Calculated properties

Within r2SCAN meta-GGA, KO2Tl (R-3m) is found to have an equilibrium crystal shape (ECS) elongation of 1.08, an equilibrium morphology flatness of 1, a Wulff area ratio A_{hkl}/A_total for the dominant form of 94 %, a surface energy weighted by Wulff facet area fractions of 0.44 J/m², an energy of formation of a 5 nm nanocrystal of -1.118 eV/atom and an ECS sphericity of 0.82.